Simulation summary

Experimentally, unstrained Mg2SiO4 (forsterite, olivine, Pnma) has a band gap of 8.8 eV (approximate). Calculations on Mg2SiO4 (Fd-3m) (-2.4% biaxial strain in the (001) plane) with PBE0-1/3 yield a theoretical minimum direct energy gap of 8.940 eV.

With r2SCAN+SOC, we obtain for monoclinic C1 Ge3 Pb2 (#8) a ΔEf of 0.57 eV/atom.